Calculated properties

Formula & Space group & System & Functional & Remark & Result \\
\hline
Al on Ga's site with added F near the interface of amorphous HfO2 on amorphous InGaZnO4 & - & 1.0 Å into the amorphous InGaZnO4 from interface 1 & HISS & one site in one model; a metastable level in HSE06; the passivant doesn't stay bonded at the defect; includes a wider rearrangement of the stack; the same calculation in HSE06 missed its lab check & E$_{t}$ − E$_{v}$ (0/-1), a-InGaZnO$_{4}$ 2.26 eV \\
the reaction CCHCHCC* → CHCHC* + C2* on Al-terminated D023-ZrAl3(110) & - & - & RPBE//rev-vdW-DF2 & - & intrinsic activation energy of the surface step, from the adsorbed reactant 1.58 eV \\
monoclinic HfO2 & P21/c & C on O's site next to Sr on Hf's site, charge -1, spin 1/2, on the O site with 3 Hf at a mean 2.08 Å, about C1 symmetry, nucleus: Hf with 6 O at 2.02 to 2.29 Å and 1 C at 2.25 Å, 2.25 Å from the atom with the most spin & PBEsol on HSE06 geometries & - & Voronoi atomic spin population ρ 0.017 electrons \\
dried amorphous SiO2, with strained, exposed Si and 1.4 free OH per nm² & - & reaction O-H* + WF6 → O-WF5* + HF (first ligand exchange), cell area 1.45 nm² & HSE06-D3(BJ)//r²SCAN+rVV10 with a ωB97M-V cluster correction & r2SCAN+rVV10 missed its lab check on barriers; one patch of a glass that a learned potential made & E$_{TS}$ relative to the separated reactants 0.33 eV; reverse barrier from the adsorbed products 1.12 eV \\
gas-phase dissociative electron attachment e⁻ + BCl2(dmae) → BCl(dmae) + Cl⁻ & - & dmae: 2-dimethylaminoethoxo & CCSD(T)//ωB97X-D3(BJ) & not checked against measurements & minimum energy thermochemically required for the reaction at 0 K 1.63 eV \\
SiO2 on 4H-SiC(1-100) & - & Si atom (bonded to 4 O at 1.58 to 1.84 Å; 3.2 Å from the defect's centre; 5.9 Å into the amorphous SiO2 from the other interface) at an O vacancy (charge +2; 4.6 Å into the amorphous SiO2 from the interface) in a stack & PBEsol ΔSCF on HSE06 geometries & atoms' shifts narrowly missed their lab check; one small model of the interface; atoms move off their sites; a final state kept from drawing electrons into an empty level; the frozen core made Si's shifts 12% too large in test molecules; not converged with the cell's size & ΔE$_{B}$(Si 2p) relative to the same atom in the defect-free system 1.49 eV; Si 2p ΔBE, initial-state part (with defect minus without, same atom) 1.52 eV \\
CH3CH2O adsorbed on Rh(111) precovered with 1.9 (MeCp) per nm² & - & 1.57 nm² cell & rev-vdW-DF2 & - & closest O(ads)–Rh(surf) contact 2.13 angstrom; longest intra-adsorbate C-H bond length 1.11 angstrom; d_C–C of the adsorbed species 1.52 angstrom; d(C–O) in the adsorbate 1.43 angstrom \\
W & Pm-3n & K migration by the vacancy mechanism, on W's site, paired with a vacancy of W & PBEsol on r²SCAN geometries & not checked against measurements & migration energy along [010] 4.71 eV; upper bound on the 3D migration barrier 5.15 eV; peak energy of the highest impurity–vacancy exchange step, measured from the most strongly bound impurity–vacancy pair 4.71 eV; vacancy–solute binding energy, positive for attraction 3.08 eV \\
gas-phase reaction W(OH)2Cl4 + H2O → W(OH)3Cl3 + HCl & - & - & transition-state theory with Eckart tunneling on PBE0-D3(BJ)//ωB97X-D3(BJ) & the same calculation in ωB97M-V missed its lab check on rates & log10(k$_{∞}$/cm³ molecule⁻¹ s⁻¹) at 100 °C -23.5; log10(k$_{∞}$/cm³ molecule⁻¹ s⁻¹) at 200 °C -21.5; log10(k$_{∞}$/cm³ molecule⁻¹ s⁻¹) at 300 °C -20.2; log10(k$_{∞}$/cm³ molecule⁻¹ s⁻¹) at 400 °C -19.2 \\
MgZnO$_{2}$, Pmc2₁ phase, with 6.25% of Zn replaced by Si (1.3 × 10^21 cm^-3) & - & ordered alloy phase, periodic dopants in the neutral charge state, undoped r2SCAN lattice vectors, spin-orbit effects omitted & TASK on r²SCAN geometries & not checked against measurements & band velocity at the Fermi surface normalized to the undoped band's (corrected for the dopant array's band folding) 0.99; unfolded-band spectral weight at k$_{F}$ 93 %; Si contribution to the band at the Fermi level 0.8 %; host band weight on the substitution site before doping (at the Fermi surface) 2.0 % \\
non-crystalline Si$_{3}$N$_{4}$ with areal densities of 4.3 fluorine atoms/nm² and 4.3 NH groups/nm² & - & etch step (*N)SiF3 + CF4(g) → *N(CF3) + SiF4(g) (CF4 breaking the last Si-N back bond; once the site has reacted with 2 HF), reaction site: Si, initial bonds to F: 1.57, 1.58 and 1.58 Å, to N: 1.67 Å, bond broken: 1.67 Å, cell area: 1.16 nm² & transition-state theory on rev-vdW-DF2//r²SCAN+rVV10 & r2SCAN+rVV10 missed its lab check on barriers; a structure isn't fully relaxed; its edge-sharing tetrahedra may be unusually reactive; one patch of a glass that a learned potential made; one site of one small amorphous model; the surface is metastable, as it has a lower form & log10 of the reaction rate per free site in s⁻¹ from the gas phase at 1 Torr and 25 °C -50.5; log10 of the reaction rate per free site in s⁻¹ from the gas phase at 1 Torr and 250 °C -28.1; log10 of the reaction rate per free site in s⁻¹ from the gas phase at 1 Torr and 600 °C -15.9; log10 of the rate constant in s⁻¹ for reaction from the adsorbed state at 25 °C -45.2; log10 of the rate constant in s⁻¹ for reaction from the adsorbed state at 250 °C -21.0; log10 of the rate constant in s⁻¹ for reaction from the adsorbed state at 600 °C -8.1 \\
amorphous SiO$_{2}$ capped with amorphous HfO$_{2}$ & - & O atom (bonded to 1 Si at 1.59 Å and 1 Hf at 2.02 Å with an angle of 160°; 5.0 Å from the defect's centre; 0.2 Å into the amorphous SiO2 from the interface) at interstitial O (charge -2; 1.4 Å into the amorphous SiO2 from the interface) in a stack & r²SCAN ΔSCF on HSE06 geometries & atoms' shifts narrowly missed their lab check; one small model of the interface; includes a wider rearrangement of the stack; a lower structure may be missing & ΔE$_{B}$(O 1s) relative to the same atom in the defect-free system -0.38 eV \\
clean (100) surface of MgO & - & C atom (bonded to 3 H and N; one of 8 alike) of intact adsorbed Sn(NMe2)4, coverage 0.71 × 10¹⁴ cm⁻² & PBEsol ΔSCF on r²SCAN+rVV10 geometries & not checked against measurements & C 1s core-level shift relative to C bonded to 3 H and N in gas-phase Sn(NMe2)4 -0.81 eV \\
outward hopping of Cl at the Si termination of NbSi$_{2}$(10$\bar{1}$2) & - & 1.0 at./nm² of Cl, subsurface-to-surface migration between the most stable sites, starting depth up to 2.15 Å & r²SCAN+rVV10 on rescaled rev-vdW-DF2 geometries & not checked against measurements; a host atom moved far off its site; metastable, as a structure with a displaced host atom lies over 1 eV lower; a lower route may have been missed; not the effective barrier, as the route passes a lower minimum that would trap the atom & saddle-point energy relative to the initial site, ZPE not included 0.16 eV \\
amorphous In-Zn mixed oxide with a molar In-to-Zn ratio of 1:1 & - & In atom (bonded to 6 O; 3.80 Å from the defect) at an O vacancy (charge 0; the missing O was bonded to 2 In and 2 Zn; nearest metals In at 1.7 Å, In at 2.0 Å, Zn at 2.1 Å, Zn at 2.5 Å and In at 3.6 Å) & r²SCAN & not checked against measurements; a learned potential made the glass; with the core hole its sign may differ & In 1s binding energy shift without final-state effects, relative to the In average in the defect-free film 0.21 eV; initial-state chemical shift of the In 1s XPS binding energy from the same atom's defect-free value -0.03 eV \\
Pd2Al3 & P-3m1 & free-standing 0.82 nm diameter [0001] nanowire, 17 atoms per repeat, as Al10Pd7 & r²SCAN & this method missed its lab check on elements' work functions & Φ 4.45 eV \\